Calculations on an In atom (bonded to 6 O; 3.02 Å from the defect) at interstitial H (charge -1; as H on metal; nearest metals Ga at 1.6 Å, Ga at 2.9 Å, In at 2.9 Å, In at 3.0 Å and Ga at 3.2 Å) in amorphous InGaO_x (In/Ga = 3/1) with HSE06 on r2SCAN geometries (remark: such values missed their lab check, which had only other elements; a learned potential made the glass; usually not the lowest form at this charge) yield an indium-115 quadrupolar coupling C_Q of 363 MHz.
With HSE06, we obtain for a pair made of a substitutional P impurity at the C site and a substitutional Sc impurity at the Si site (PC–ScSi) in 4H-SiC (4H polytype, charge +1, spin 1/2, on the quasi-cubic site of C and the quasi-cubic site of Si, about Cs symmetry, nucleus: C with 4 Si at 1.87 to 1.90 Å, 2.77 Å from the atom with the most spin, mean of 2 alike) a carbon-13 contact hyperfine coupling of 18.0 MHz, an axial component b of the carbon-13 hyperfine tensor (A∥ = a + 2b) of 7.55 MHz, a N↑ − N↓ in the atom's Voronoi cell of 0.068 electrons, an integrated s spin density inside the atomic PAW sphere of 0.004 electrons and an atomic p spin population ρp (PAW sphere) of 0.041 electrons.
Calculations on W on Ge's site in Ge4SeS3 (space group P-1) (an ordered alloy, on the 2i site with 3 S neighbours at a mean 2.44 Å) with DD-RSH-CAM yield a ZPL position for hole capture by a center of charge 0 of 0.80 eV, a lattice relaxation energy for hole capture by the 0 charge state of 0.31 eV, an avg. phonon energy (h⁺ capture at q = 0) of 25 meV, a lower limit on the Huang–Rhys factor for hole capture by a center of charge 0 of 12.3, a classical activation energy for non-radiative capture of a hole by the defect with charge 0 of 0.19 eV and a luminescence peak if a centre of charge 0 captures a hole radiatively of 0.49 eV.
Calculations on an O atom (in Cl3HOW; bonded to H and W; accepting an H bond from O) of the adsorbed product of the step O-WCl4* + H2O → O-WCl3(OH)* + HCl (earlier: WCl5 binds at O-H and loses Cl as HCl) on (0001)-oriented α-Al2O3 with its surface hydroxylated to 15.3 bridging OH per nm² (surface coverage 0.73 nm⁻²) with HSE06 ΔSCF on r2SCAN+rVV10 geometries (remark: its lab check passed, but had no case like this; the product may have lower forms) yield an O 1s BE (vs. E_vac of the adsorbate-free surface, one-point calibration to experiment) of 535.52 eV and an EB(O 1s) − EB(substrate O 1s) of 1.36 eV.
Calculations on an O atom (bonded to 2 In, 1 Ga and 1 Zn; 3.51 Å from the defect) at an O vacancy holding one H (charge -1; as H on metal; the missing O was bonded to 1 In and 2 Ga; nearest metals Ga at 1.8 Å, In at 2.4 Å, Ga at 2.8 Å, In at 3.4 Å and Ga at 3.5 Å) in non-crystalline In–Ga–Zn oxide with [In]:[Ga]:[Zn] = 3:2:1 with LAK on r2SCAN geometries (remark: such values missed their lab check; a learned potential made the glass; it may ionize in a larger cell; metals trap two of the electrons, and in HSE06 such forms are almost never as stable as charge +1) yield a NQCC C_Q for ¹⁷O of 2.17 MHz.
With optB86b-vdW on r2SCAN geometries, we obtain for vacancy-mediated migration of vanadium in IrSi (space group Pnma) (replacing iridium, paired with an iridium vacancy, b the shortest and c the longest axis) (remark: not checked against measurements; an upper bound; activation energies built on it missed their lab check) a migration barrier within the (011) plane of 2.89 eV, an upper bound on the migration barrier for three-dimensional diffusion of 2.91 eV and an E_saddle,max (solute hops) − E_min (solute–vacancy pair) of 2.78 eV.
With DD-RSH-CAM, we obtain for a substitutional Rh impurity at the Y site (RhY) in YAG (Y3Al5O12) (space group Ia-3d) (remark: less sure for a partly filled d or f shell; the carriers may be the host's own; a charge may not be stable; the host's gap may be too wide) a (−3/−2) CTL above the VBM of 7.50 eV and a (−3/−2) CTL below the CBM of 0.58 eV.
Calculations on the reaction Ru(tmm)(CO)3* → Ru(CH2C(CH)CH2)(CO)3* + H* on Al-terminated RuAl(100) precovered with 14.9 Al per nm² (1.61 nm² cell, tmm: trimethylenemethane) with RPBE//rev-vdW-DF2 (remark: the surface itself rearranges; an adsorbed state may be short-lived; the layer is metastable; a lower path, on which other bonds change too, may exist; the reactant is unbound in this method, so this means little) yield an Ea from the adsorbed reactant of 0.77 eV.
With HSE06, we obtain for Au on Zn's site in MgZn3Se4 (space group P-43m) (an ordered alloy) a shortest Au–Se bond length, q = +1 of 2.51 Å, a magnitude of the Au displacement from its lattice site for defect charge +1 of 0.13 Å, a shortest Au–Se bond length, q = -1 of 2.57 Å and a magnitude of the Au displacement from its lattice site for defect charge -1 of 0.01 Å.
Calculations on a pair made of a substitutional Al impurity at the Zr site and a substitutional Sc impurity at the Zr site (AlZr–ScZr) in baddeleyite (ZrO2) (charge -1, spin 1/2, about C1 symmetry, nucleus: Zr with 7 O at 2.05 to 2.30 Å, 4.76 Å from the atom with the most spin) with HSE06 (remark: this charge is never the stable one; the isotropic part is numerically unsure by about 3 MHz; the isotropic part lacks core polarization) yield a ⁹¹Zr Fermi contact term A_iso of -0.26 MHz.
With r2SCAN+rVV10 on r2SCAN geometries, we obtain for Ca interstitial in a-LaAlO3 (EF at midgap) (remark: not checked against measurements; a learned potential made the glass) an equilibrium charge state of 2 e.
Calculations on a pair made of a substitutional Be impurity at the B site and a substitutional C impurity at the N site (BeB–CN) in h-BN (at the measured lattice, charge +1, spin 1/2, about Cs symmetry, nucleus: B with 3 N at 1.44 to 1.46 Å, 1.46 Å from the atom with the most spin, mean of 2 alike, the lower in isotropic coupling's size of 2 such) with HSE06 yield a nuclear quadrupole coupling constant of ¹¹B of 3.74 MHz, an asymmetry of the EFG tensor of 0.12, a N↑ − N↓ in the atom's Voronoi cell of 0.004 electrons, an integrated s spin density inside the atomic PAW sphere of -0.002 electrons and an atomic p spin population ρp (PAW sphere) of -0.002 electrons.
With r2SCAN molecular dynamics, we obtain for one impact of a neutral 8 eV He atom on bare W(100) surface (perpendicular impact on a slab at 0 K, lateral offsets of 1.29 and 1.64 Å from two uppermost W atoms, depth positive below the highest host atom and negative above) (remark: one trajectory, not a mean) a projectile depth d(t = 26.4 fs) of -0.21 Å, a projectile depth d(t = 31 fs) of -0.39 Å, a projectile depth d(t = 35.5 fs) of -0.74 Å, a projectile depth d(t = 39.9 fs) of -1.36 Å, a projectile depth d(t = 43.6 fs) of -2.00 Å and a projectile depth d(t = 50.6 fs) of -3.28 Å.
Calculations on Ta(CH3)(NH)Cl2* → Ta(CH3)Cl2* + NH* on TaN(10-11) (ε phase, N-term.) with rev-vdW-DF2 (remark: this method missed its lab check; the saddle has no imaginary mode on a rigid slab; the barrier may be far too high, as the path may not begin at the reactant's lowest pose) yield an Ea from the adsorbed reactant of 0.72 eV.
Calculations on a bilayer of GaSe-type GaInS2 (S-In-Ga-S from the bottom) on HfSe2 midway between AbC AbbA and AbC BccB stacking (registry given bottom first, anions in caps, strained to a shared lattice constant a) with r2SCAN+rVV10 (remark: not checked against measurements) yield an energy relative to AbC AbbA stacking of 18.87 meV per unit cell, a perpendicular distance between facing atomic planes of neighbouring layers of 3.233 Å and an electrostatic potential difference (vacuum above minus vacuum below) of 374.9 mV.
With rev-vdW-DF2, we obtain for POF3 adsorbed on Rh(100) a closest O(ads)–Rh(surf) contact of 2.04 Å, a closest P(ads)–Rh(surf) contact of 2.47 Å, an intra-adsorbate O–P bond length of 1.76 Å and a maximum P-F bond length within the adsorbate of 1.67 Å.
With HISS, we obtain for a substitutional Sb impurity at the Zn site (SbZn) in ZnTe (space group F-43m) (total magnetization (μB): 1 for q = +2, 0 for q = +1) (remark: such values missed their lab check) an emission bandwidth at 0 K for electron capture by a center of charge +2 of 0.15 eV.
With r2SCAN, we obtain for an O atom (bonded to 4 Ga; 3.01 Å from the defect) at an O vacancy (charge 0; the missing O was bonded to 3 Ga; nearest metals Ga at 1.6 Å, Ga at 1.7 Å, Ga at 2.1 Å, Zn at 2.8 Å and Ga at 3.0 Å) in amorphous GaZnO_x (Ga/Zn = 5/1) (remark: not checked against measurements; a learned potential made the glass; with the core hole its sign may differ) an initial-state contribution to the O 1s binding energy shift from the average over O atoms in the defect-free film of 0.20 eV and an initial-state O 1s core-level binding energy shift relative to the same atom in the defect-free structure of -0.13 eV.
Calculations on the step SiH4* + F* → SiH3* + HF* on Ir(211) with a preadsorbed F coverage of 12.8 nm⁻² (surface cell area 1.09 nm²) with optB88-vdW//rev-vdW-DF2 (remark: not checked against measurements; the layer rearranges into a higher form than its reference, and a lower one may exist; a pose with a barely broken bond is lower; an adsorbed state may be short-lived; it may split as it lands; the products may have a lower form, or attract) yield an energy change of the surface reaction, each species adsorbed on its own of -1.07 eV.
Calculations on S migration by the interstitial mechanism in NbAl3 (space group I4/mmm) (at the highest saddle for diffusion in three dimensions, S next to 4 Al and 2 Nb, host Al displaced off the lattice sites) with r2SCAN (remark: rough, from a coarse k-mesh) yield a relaxation volume of 23.4 Å3.
With PBEsol, we obtain for the band of the C-H stretch of CH3 bonded to N (the higher in wavenumber of 2 such; 2 modes per cell) at the reacting site before the step NMe2* → MeN=CH2* + H* (earlier: NMe2 is adsorbed alone) on bare Mo(110) surface (cell area 1.1 nm²) an average length of the stretching bonds of 1.110 Å.
With rev-vdW-DF2, we obtain for a bilayer of GaSe-type Ga2SSe (S-Ga-Ga-Se from the bottom) on H-MoTe2 in AbA BaaB stacking (registry given bottom first, anions in caps, strained to a shared lattice constant a) (remark: not checked against measurements) a valence-band maximum (VBM) vs. vacuum above the slab of -4.953 eV and a conduction-band minimum (CBM) measured from the upper-surface vacuum level of -3.975 eV.
Calculations on acetic acid adsorbed on GaAs(100)-(2×2), ending in As dimers with one H each (molecular adsorption, coverage 0.78 nm⁻²) with rev-vdW-DF2//r2SCAN+rVV10 (remark: not checked against measurements) yield an adsorption energy, defined as E(adsorbate/surface) − E(surface) − E(free adsorbate) of -0.48 eV.
With HSE06 ΔSCF, we obtain for the mean line of the regular O atoms inside the amorphous SiO2 on the channel's upper face in a stack of HfO2/SiO2 gate stack on Si0.5Ge0.5(001) biaxially strained to Si (remark: one small model of the interface; the alloy is an ordered stand-in) an O 1s BE referenced to the Si0.5Ge0.5 VBM (calibrated to a single experimental peak) of 532.53 eV.